We ran r²SCAN+rVV10 on C2H5ClCuO4 (#14) and found that its number of 2p electrons per oxygen atom in filled states is 4.8, its mean energy of the filled oxygen 2p states measured from the valence band edge is -4.41 eV, its number of 3p electrons per chlorine atom in filled states is 5.6 and its mean energy of the filled chlorine 3p states measured from the valence band edge is -2.09 eV.
When C10H14Cl4N4Zn (#15) is calculated with r²SCAN+rVV10, the number of 1s electrons per hydrogen atom in filled states is 0.6, the mean energy of the filled hydrogen 1s states measured from the valence band edge is -6.72 eV, the number of 3p electrons per chlorine atom in filled states is 5.7 and the mean energy of the filled chlorine 3p states measured from the valence band edge is -1.68 eV.
We ran r2SCAN on La3Rh4Ge2 (C2/m) and found that its number of 5d electrons per lanthanum atom in filled states is 2.0, its La 5d-band center vs. EF (occupied states) is -2.45 eV, its number of 4f electrons per lanthanum atom in filled states is 0.2, its La 4f-band center vs. EF (occupied states) is -1.89 eV, its number of 4d electrons per rhodium atom in filled states is 8.4 and its Rh 4d-band center vs. EF (occupied states) is -2.44 eV.
When Ta5Ru6Cu (#71) is calculated with r2SCAN, the number of 5d electrons per tantalum atom in filled states is 3.7, the Ta 5d-band center vs. EF (occupied states) is -3.91 eV, the number of 4d electrons per ruthenium atom in filled states is 7.3, the Ru 4d-band center vs. EF (occupied states) is -3.67 eV, the number of 3d electrons per copper atom in filled states is 9.7 and the Cu 3d-band center vs. EF (occupied states) is -2.81 eV.
When RbAc(SO4)2 (P-1) is calculated with r2SCAN, the number of 3p electrons per sulfur atom in filled states is 1.2, the mean energy of the filled sulfur 3p states measured from the valence band edge is -5.84 eV, the number of 2p electrons per oxygen atom in filled states is 4.8 and the mean energy of the filled oxygen 2p states measured from the valence band edge is -2.55 eV.
When Sc2Cu4Ga3 (#64) is calculated with r2SCAN, the number of 4p electrons per gallium atom in filled states is 2.7 and the Ga 4p-band center vs. EF (occupied states) is -3.31 eV.
When BaSrAuGe2Si (Fmmm) is calculated with r2SCAN, the number of 5p electrons per barium atom in filled states is 6.0, the Ba 5p-band center vs. EF (occupied states) is -13.58 eV, the number of 5d electrons per gold atom in filled states is 9.7, the Au 5d-band center vs. EF (occupied states) is -5.15 eV, the number of 4s electrons per germanium atom in filled states is 1.5 and the Ge 4s-band center vs. EF (occupied states) is -8.71 eV.
We ran r2SCAN on SrInSn4 (#216) and found that its number of 5s electrons per indium atom in filled states is 1.7, its In 5s-band center vs. EF (occupied states) is -4.49 eV, its number of 5p electrons per indium atom in filled states is 1.5, its In 5p-band center vs. EF (occupied states) is -3.07 eV, its number of 5s electrons per tin atom in filled states is 1.6 and its Sn 5s-band center vs. EF (occupied states) is -6.83 eV.
When ZrNbO4 (#65) is calculated with r2SCAN, the number of 4d electrons per zirconium atom in filled states is 1.7, the mean energy of the filled zirconium 4d states measured from the valence band edge is -6.72 eV, the number of 4d electrons per niobium atom in filled states is 2.7, the mean energy of the filled niobium 4d states measured from the valence band edge is -5.36 eV, the number of 2p electrons per oxygen atom in filled states is 4.9 and the mean energy of the filled oxygen 2p states measured from the valence band edge is -5.83 eV.
When WNi6Sb (#25) is calculated with r2SCAN, the number of 5d electrons per tungsten atom in filled states is 5.0, the W 5d-band center vs. EF (occupied states) is -3.38 eV, the number of 3d electrons per nickel atom in filled states is 8.9, the Ni 3d-band center vs. EF (occupied states) is -2.18 eV, the number of 5s electrons per antimony atom in filled states is 1.5 and the Sb 5s-band center vs. EF (occupied states) is -11.37 eV.
We ran r2SCAN on SrIn2Sn (#11) and found that its number of 5s electrons per indium atom in filled states is 1.3, its In 5s-band center vs. EF (occupied states) is -5.50 eV, its number of 5p electrons per indium atom in filled states is 2.2, its In 5p-band center vs. EF (occupied states) is -2.89 eV, its number of 5s electrons per tin atom in filled states is 1.4 and its Sn 5s-band center vs. EF (occupied states) is -7.73 eV.
We ran r²SCAN+rVV10 on Cu2HgI4 (P-42m) and found that its number of 3d electrons per copper atom in filled states is 9.9, its mean energy of the filled copper 3d states measured from the valence band edge is -1.39 eV, its number of 5d electrons per mercury atom in filled states is 10, its mean energy of the filled mercury 5d states measured from the valence band edge is -7.25 eV, its number of 5p electrons per iodine atom in filled states is 5.4 and its mean energy of the filled iodine 5p states measured from the valence band edge is -3.14 eV.
When Sr2Rh4SbAs3 (#115) is calculated with r2SCAN, the number of 4s electrons per arsenic atom in filled states is 1.7, the As 4s-band center vs. EF (occupied states) is -11.84 eV, the number of 4p electrons per arsenic atom in filled states is 3.7 and the As 4p-band center vs. EF (occupied states) is -4.13 eV.
We ran r²SCAN+rVV10 on La6ZnBi2 (#189) and found that its number of 6s electrons per bismuth atom in filled states is 1.6, its Bi 6s-band center vs. EF (occupied states) is -10.92 eV, its number of 6p electrons per bismuth atom in filled states is 3.6 and its Bi 6p-band center vs. EF (occupied states) is -2.57 eV.
We ran r²SCAN+U on Ba2ScWO6 (R-3m) and found that its number of 2p electrons per oxygen atom in filled states is 5.0 and its mean energy of the filled oxygen 2p states measured from the valence band edge is -4.27 eV.
We ran r2SCAN on Ba2Au6Sn3 (P-62m) and found that its number of 5p electrons per barium atom in filled states is 6.0, its Ba 5p-band center vs. EF (occupied states) is -13.86 eV, its number of 5d electrons per gold atom in filled states is 9.7, its Au 5d-band center vs. EF (occupied states) is -4.49 eV, its number of 5s electrons per tin atom in filled states is 1.6 and its Sn 5s-band center vs. EF (occupied states) is -7.53 eV.
We ran r2SCAN on Ni2Rh4Zn (#12) and found that its number of 3d electrons per nickel atom in filled states is 8.7, its Ni 3d-band center vs. EF (occupied states) is -2.09 eV, its number of 4d electrons per rhodium atom in filled states is 8.3, its Rh 4d-band center vs. EF (occupied states) is -2.86 eV, its number of 3d electrons per zinc atom in filled states is 10 and its Zn 3d-band center vs. EF (occupied states) is -7.22 eV.
When TaVPt2 (#65) is calculated with r2SCAN, the number of 5d electrons per tantalum atom in filled states is 4.0, the Ta 5d-band center vs. EF (occupied states) is -3.01 eV, the number of 3d electrons per vanadium atom in filled states is 3.8, the V 3d-band center vs. EF (occupied states) is -1.74 eV, the number of 5d electrons per platinum atom in filled states is 8.8 and the Pt 5d-band center vs. EF (occupied states) is -4.35 eV.
We ran r2SCAN on Li8AmO6 (#148) and found that its number of 6d electrons per americium atom in filled states is 1.6, its mean energy of the filled americium 6d states measured from the valence band edge is -4.06 eV, its number of 5f electrons per americium atom in filled states is 5.9, its mean energy of the filled americium 5f states measured from the valence band edge is -1.57 eV, its number of 2p electrons per oxygen atom in filled states is 5.2 and its mean energy of the filled oxygen 2p states measured from the valence band edge is -3.15 eV.
When SrAg4Ge2 (#65) is calculated with r2SCAN, the number of 4d electrons per silver atom in filled states is 9.8, the Ag 4d-band center vs. EF (occupied states) is -4.91 eV, the number of 4s electrons per germanium atom in filled states is 1.6, the Ge 4s-band center vs. EF (occupied states) is -8.66 eV, the number of 4p electrons per germanium atom in filled states is 3.4 and the Ge 4p-band center vs. EF (occupied states) is -2.81 eV.
When La5Sn2N2 (#123) is calculated with r²SCAN+rVV10, the number of 5p electrons per tin atom in filled states is 3.1, the Sn 5p-band center vs. EF (occupied states) is -1.49 eV, the number of 2p electrons per nitrogen atom in filled states is 3.9 and the N 2p-band center vs. EF (occupied states) is -2.82 eV.
When NaScAt4 (P2/m) is calculated with r²SCAN+rVV10, the number of 3d electrons per scandium atom in filled states is 1.6, the mean energy of the filled scandium 3d states measured from the valence band edge is -2.03 eV, the number of 6p electrons per astatine atom in filled states is 5.4 and the mean energy of the filled astatine 6p states measured from the valence band edge is -1.77 eV.
We ran r2SCAN on Ba2Ca2OSe2F2 (I4/mmm) and found that its number of 2p electrons per fluorine atom in filled states is 5.8 and its mean energy of the filled fluorine 2p states measured from the valence band edge is -4.02 eV.
When NbFeB4 (#191) is calculated with r2SCAN, the number of 4d electrons per niobium atom in filled states is 4.1, the Nb 4d-band center vs. EF (occupied states) is -4.54 eV, the number of 3d electrons per iron atom in filled states is 6.7, the Fe 3d-band center vs. EF (occupied states) is -2.99 eV, the number of 2p electrons per boron atom in filled states is 2.6 and the B 2p-band center vs. EF (occupied states) is -6.16 eV.
We ran r2SCAN on La5ScMg4 (#123) and found that its number of 5d electrons per lanthanum atom in filled states is 2.7, its La 5d-band center vs. EF (occupied states) is -1.09 eV, its number of 4f electrons per lanthanum atom in filled states is 0.1, its La 4f-band center vs. EF (occupied states) is -0.61 eV, its number of 3d electrons per scandium atom in filled states is 1.5 and its Sc 3d-band center vs. EF (occupied states) is -0.81 eV.
We ran r2SCAN on V7W (R-3m) and found that its number of 3d electrons per vanadium atom in filled states is 4.0, its V 3d-band center vs. EF (occupied states) is -1.41 eV, its number of 5d electrons per tungsten atom in filled states is 5.2 and its W 5d-band center vs. EF (occupied states) is -2.30 eV.
When Fe5Ge (#65) is calculated with r2SCAN, the number of 3d electrons per iron atom in filled states is 6.8, the Fe 3d-band center vs. EF (occupied states) is -2.68 eV, the number of 4s electrons per germanium atom in filled states is 1.5, the Ge 4s-band center vs. EF (occupied states) is -9.85 eV, the number of 4p electrons per germanium atom in filled states is 3.3 and the Ge 4p-band center vs. EF (occupied states) is -4.62 eV.
We ran r2SCAN on TlBiF4 (#11) and found that its number of 6s electrons per thallium atom in filled states is 1.8, its mean energy of the filled thallium 6s states measured from the valence band edge is -2.10 eV, its number of 6p electrons per thallium atom in filled states is 0.5, its mean energy of the filled thallium 6p states measured from the valence band edge is -2.88 eV, its number of 6s electrons per bismuth atom in filled states is 1.9 and its mean energy of the filled bismuth 6s states measured from the valence band edge is -7.58 eV.
When MgRu2Ga2 (#127) is calculated with r2SCAN, the number of 4d electrons per ruthenium atom in filled states is 7.7, the Ru 4d-band center vs. EF (occupied states) is -1.98 eV, the number of 4s electrons per gallium atom in filled states is 1.1, the Ga 4s-band center vs. EF (occupied states) is -6.97 eV, the number of 4p electrons per gallium atom in filled states is 2.2 and the Ga 4p-band center vs. EF (occupied states) is -3.39 eV.
We ran r2SCAN on Rb2KCdH5 (#140) and found that its number of 4p electrons per rubidium atom in filled states is 6.0, its mean energy of the filled rubidium 4p states measured from the valence band edge is -10.55 eV, its number of 3p electrons per potassium atom in filled states is 6.0, its mean energy of the filled potassium 3p states measured from the valence band edge is -13.76 eV, its number of 4d electrons per cadmium atom in filled states is 10 and its mean energy of the filled cadmium 4d states measured from the valence band edge is -7.45 eV.
We ran r²SCAN+rVV10 on CH2N4O (#92) and found that its number of 2p electrons per nitrogen atom in filled states is 3.4 and its mean energy of the filled nitrogen 2p states measured from the valence band edge is -5.09 eV.
When Ta6RhSb (Pm-3) is calculated with r2SCAN, the number of 5p electrons per antimony atom in filled states is 3.4 and the Sb 5p-band center vs. EF (occupied states) is -5.07 eV.